GGA-PBEsol gives rhombohedral Al2PtCa(11-20) (space group R3m, #160) (10.8 Å film) (remark: doubtful) a density of states within about 0.2 eV of the Fermi level of 0.447 states/eV per atom.
HSE06 hybrid DFT predicts that trigonal AgPt2(10-11) (space group P-3m1, #164) (13.6 Å film) has a density of states within about 0.2 eV of the Fermi level of 0.670 states/eV per atom.
GGA-PBEsol predicts that the (110) surface of Pd5Au4Bi (space group P4/mmm) (4.7 Å film) has a density of states within about 0.2 eV of the Fermi level of 0.698 states/eV per atom.
WC gives the (110) surface of Fe3CoPt4 (space group P4/mmm) (5.7 Å film) a density of states within about 0.2 eV of the Fermi level of 1.134 states/eV per atom, a spin polarisation near the Fermi level of -65.24 % and a largest spin moment on one atom of 3.334 μB.
HSE06 hybrid DFT gives the (110) surface of tetragonal CeC2 (space group I4/mmm) (10.5 Å film) a density of states within about 0.2 eV of the Fermi level of 0.610 states/eV per atom.
DFT-LDA gives a (10-10) slab of Pt2Sc3 (about 12 Å thick) a density of states within about 0.2 eV of the Fermi level of 0.854 states/eV per atom.
vdW-DF3-opt1 predicts that tetragonal Cu2Ti3Hf (space group P4mm, #99) has a density of states within about 0.2 eV of the Fermi level of 0.633 states/eV per atom.
HSE12s gives the (101) surface of Co2CuAl3 (space group P4/mmm) (13.4 Å film) (remark: doubtful: the cells may be in different spin or electronic states, so their differences needn't come from the stated change) a density of states within about 0.2 eV of the Fermi level of 0.247 states/eV per atom.
GGA-PBEsol gives a (100) film of CaPdNiP2 (about 8 Å thick, with La for the outermost Ca) a density of states within about 0.2 eV of the Fermi level of 0.386 states/eV per atom.
HISS gives hexagonal ZnAuTi4C2(11-20) (space group P-6m2, #187) (7.6 Å film) a density of states within about 0.2 eV of the Fermi level of 0.383 states/eV per atom.
HSE06 hybrid DFT gives the (001) surface of TaW5Mo6 (space group Immm) (20.1 Å film) (remark: doubtful) a density of states within about 0.2 eV of the Fermi level of 0.453 states/eV per atom.
GGA-PBEsol gives rhombohedral CaSrBa2(11-20) (space group R3m, #160) (6.2 Å film) (remark: doubtful: the cells may differ in a second way, such as a distortion that only some of them made, so their differences needn't come from the stated change) a density of states within about 0.2 eV of the Fermi level of 1.693 states/eV per atom.
GGA-PBEsol predicts that rhombohedral VHfCr2N4 (space group R3m, #160) (remark: doubtful) has a density of states within about 0.2 eV of the Fermi level of 0.497 states/eV per atom, a spin polarisation near the Fermi level of -25.79 %, a shear modulus (Hill average) of 136.2 GPa, a Young's modulus (Hill average) of 348.4 GPa, an elastic constant C11 of 427.2 GPa and an elastic constant C12 of 174.4 GPa.
r²SCAN+D3(BJ)+SOC predicts that tetragonal Al4Ir5W (space group P4/mmm, #123) has a density of states within about 0.2 eV of the Fermi level of 0.202 states/eV per atom.
r²SCAN+SOC gives the (100) surface of Nb2MoGa2 (space group P4/mbm) (13.5 Å film) a density of states within about 0.2 eV of the Fermi level of 0.584 states/eV per atom.
r2SCAN meta-GGA gives orthorhombic Pt3La3P2(010) (space group Cmcm, #63) (11.0 Å film) a density of states within about 0.2 eV of the Fermi level of 0.452 states/eV per atom.
r2SCAN meta-GGA gives B19 PtTi(110) (4.7 Å film) a density of states within about 0.2 eV of the Fermi level of 0.844 states/eV per atom.
GGA-PBEsol predicts that cubic ZnCuHfMg(110) (space group F-43m, #216) (6.7 Å film) has a density of states within about 0.2 eV of the Fermi level of 0.766 states/eV per atom.
HISS predicts that orthorhombic Cr3CN (space group Cmcm, #63) has a density of states within about 0.2 eV of the Fermi level of 0.507 states/eV per atom.
TM predicts that cubic AlCu2Pd(110) (space group F-43m, #216) (4.2 Å film) has a density of states within about 0.2 eV of the Fermi level of 0.387 states/eV per atom.
DFT-LDA predicts that tetragonal MoNb2(100) (space group I4/mmm, #139) (8.0 Å film) has a density of states within about 0.2 eV of the Fermi level of 1.082 states/eV per atom.
GGA-PBEsol gives tetragonal RhCaSb2(101) (space group P4/nmm, #129) (7.9 Å film) (remark: doubtful) a density of states within about 0.2 eV of the Fermi level of 0.257 states/eV per atom.
DFT-LDA gives monoclinic CoIr3Ru (space group C2/m, #12) a density of states within about 0.2 eV of the Fermi level of 1.089 states/eV per atom, a spin polarisation near the Fermi level of -4.11 % and a largest spin moment on one atom of 1.313 μB.
optB86b-vdW gives hexagonal Ir3Mo (space group P63/mmc, #194) a density of states within about 0.2 eV of the Fermi level of 0.605 states/eV per atom.